Simulation summary

formula, space group, case, theory, remark, result, measured
ordered AlSb₀.₂₅As₀.₇₅, Amm2, -, PBEsol, -, direction-averaged hole mass mh (harmonic mean) 0.221 m_e, -
Ge3Si3N8, Imm2, +1.5% uniaxial strain along [100], PBE+D3(BJ), doubtful, direction-averaged hole mass mh (harmonic mean) 0.775 m_e, -
tetragonal barium titanate, P4mm, "ε_biax = +3% in the (100) plane, all other strains zero", LDA, doubtful, direction-averaged hole mass mh (harmonic mean) 1.152 m_e, -
BiSb₃Te₆, -, 2D sheet, GLLB-SC, doubtful, direction-averaged hole mass mh (harmonic mean) 0.521 m_e, -
Mg7SSe6, Imm2, -, PBEsol, -, direction-averaged hole mass mh (harmonic mean) 0.814 m_e, -
lithium tellurite, C2/c, under biaxial strain of -1.2% in the (001) plane, PBE+D3(BJ), doubtful, direction-averaged hole mass mh (harmonic mean) 2.774 m_e, -
ordered Hf₀.₂₅Zr₀.₅Ti₀.₂₅O₂, I4̄2m, -, TASK, doubtful, direction-averaged hole mass mh (harmonic mean) 1.830 m_e, -
Ba₂TiSnO₆, P4/mmm, -, PBEsol, doubtful, direction-averaged hole mass mh (harmonic mean) 1.149 m_e, -
LaLuO3, P3m1, -, PBEsol, doubtful, direction-averaged hole mass mh (harmonic mean) 1.087 m_e, -
ScGaAl₄N₆, Cm, -, PBEsol, doubtful, direction-averaged hole mass mh (harmonic mean) 2.210 m_e, -
tetragonal zirconium oxysulfide, -, "+3% [110] uniaxial strain, lateral dimensions fixed", r2SCAN, -, "direction-averaged hole mass mh (harmonic mean) 0.503 m_e; strain energy per atom 11.19 meV atom⁻¹; σ (uniaxial, tension positive) 8.538 GPa", -
ordered SbSBr₀.₂₅I₀.₇₅, Pm, "+1% [001] uniaxial strain, lateral dimensions fixed", PBE+D3(BJ), -, "direction-averaged hole mass mh (harmonic mean) 1.110 m_e; strain energy per atom 0.239 meV atom⁻¹; σ (uniaxial, tension positive) 0.300 GPa", -
SnGeS2, R3m, -, vdW-DF-cx, -, direction-averaged hole mass mh (harmonic mean) 0.187 m_e, -
ordered In₀.₅Sc₀.₅N, P3m1, -, PBEsol, doubtful, direction-averaged hole mass mh (harmonic mean) 0.567 m_e, -
ordered Ge₀.₂₅Si₀.₇₅, P3m1, -, PBEsol, doubtful: the gap is so narrow that the bands may be inverted, direction-averaged hole mass mh (harmonic mean) 0.204 m_e, -
GeSi₂N₄, Cc, -, GFN1-xTB (tight binding), doubtful, direction-averaged hole mass mh (harmonic mean) 2.821 m_e, -
La₂NiAlO₆, C2/m, -, RPBE, doubtful: the gap is so narrow that the bands may be inverted, direction-averaged hole mass mh (harmonic mean) 2.433 m_e, -
Hf2ZrTiS8, P-42m, at 7.5 GPa, mBJ, doubtful, direction-averaged hole mass mh (harmonic mean) 0.654 m_e, -
K₃Cl₂I, P6̄m2, under 4 GPa pressure, LDA, -, direction-averaged hole mass mh (harmonic mean) 0.781 m_e, -
LuLiH2F2, R3m, -, mBJ, doubtful, direction-averaged hole mass mh (harmonic mean) 3.889 m_e, -
LaAgO₂, R3̄m, -, MS2, doubtful, direction-averaged hole mass mh (harmonic mean) 2.136 m_e, -
Mg2CdZnO4, P4/mmm, -, r2SCAN, doubtful, direction-averaged hole mass mh (harmonic mean) 0.676 m_e, -
ordered W₀.₅Mo₀.₅S₁.₇₅Se₀.₂₅, Pm, "ε_biax = -2.4% in the (001) plane, all other strains zero", GFN1-xTB (tight binding), doubtful: it relaxed to a cell whose proportions differ from the given one's by over 8%, direction-averaged hole mass mh (harmonic mean) 0.920 m_e; strain energy per atom 13.84 meV atom⁻¹; avg. in-plane stress (+ = tension) -5.530 GPa, -
ordered Sn₀.₅Si₀.₅O₂, I4₁/a, -, revTPSS, doubtful, direction-averaged hole mass mh (harmonic mean) 6.178 m_e, -
α-calcium fluoride, -, sheared by +4.5% between the [001] and [110] axes, r2SCAN, doubtful, direction-averaged hole mass mh (harmonic mean) 1.989 m_e, -
ordered Ga₀.₅Al₀.₅BN₂, Amm2, under uniaxial strain of +1% in the [100] direction, vdW-DF-cx, -, "direction-averaged hole mass mh (harmonic mean) 0.639 m_e; strain energy per atom 1.226 meV atom⁻¹; σ (uniaxial, tension positive) 4.685 GPa", -
ordered Sn₀.₅Ge₀.₅Se₀.₅Te₀.₅, R3m, -, r2SCAN, -, direction-averaged hole mass mh (harmonic mean) 0.123 m_e, -
Mg3GaAlO6, R3m, +1% uniaxial strain along [0001], PBE, doubtful, direction-averaged hole mass mh (harmonic mean) 2.809 m_e, -
titanium dioxide-B, -, under biaxial strain of +2.4% in the (010) plane, PBEsol, doubtful, direction-averaged hole mass mh (harmonic mean) 2.829 m_e, "unstrained TiO2 (anatase, I41/amd): hole mass 0.8 m_e (298 K)"
BaSr₂Sn₃O₉, P4/mmm, under biaxial strain of +0.8% in the (001) plane, PBEsol, doubtful, direction-averaged hole mass mh (harmonic mean) 1.073 m_e, -
CdZnTe2, R3m, -1.2% biaxial strain in the (0001) plane, PBE+D3, -, direction-averaged hole mass mh (harmonic mean) 0.157 m_e; strain energy per atom 2.434 meV atom⁻¹; avg. in-plane stress (+ = tension) -1.026 GPa, -